Simulation summary

With r2SCAN+rVV10, we obtain for rhombohedral Ge₂SiC in No. 166 (1 GPa) a computed bandgap of 0.00 eV. With evGW0@r2SCAN, we obtain for C2H2N2O in Pnma (at 4 GPa) a computed bandgap of 7.09 eV.